DFT results

[r²SCAN] amorphous SiO2/HfO2 with an oxide layer of W (remark: a learned potential made the glass): relative energy per cation (crystalline oxide = 0) = 0.203 eV